Simulation summary

Crystal & Space group & Theory & Remark & Formation energy per atom [eV per atom] \\
\hline
Ba3ScCoO6 & R-3c & PBE+U & - & -2.88 \\
Y2AuP3 & No. 187 & DFT (PBEsol) & - & -0.82 \\
Ni3PSn2Cl & No. 160 & PET-OMat-S (machine-learned potential) & - & -0.30 \\
copper indium oxide (CuInO2) & No. 33 & r2SCAN+rVV10 & doubtful: it includes the strain energy of another functional's geometry & -1.07 \\
Bi8Se3Te & No. 156 & DFT-LDA & - & -0.15 \\
Ag4As4Se7S & No. 160 & SevenNet-l3i5 (machine-learned potential) & - & -0.07 \\
Hf3VWC5 & No. 160 & PET-OMat-S (machine-learned potential) & - & -0.66 \\
K2CdF2I2 & No. 123 & DFT-LDA & - & -2.26 \\
Ga5AlAs5P & No. 156 & DFT (PBE) & - & -0.36 \\
LaMn2Ag3 & No. 191 & DFT (PBE) & - & 0.04 \\
GdFe6Ag2Sn4 & No. 191 & PBE+U & - & 0.00 \\
YV3O6 & No. 146 & DFT (PBE) & - & -2.52 \\
GeSn2N4 & Pm & PET-OMat-S (machine-learned potential) & - & 0.18 \\
In3GaO6 & R3 & SevenNet-l3i5+D3(BJ) (machine-learned potential) & - & -1.69 \\
NaFeSn2O6 & No. 15 & r2SCAN meta-GGA & not the ground state & -1.72 \\
Hg3Zn3STe5 & No. 156 & DFT-LDA & doubtful: it includes the strain energy of another functional's geometry & -0.25 \\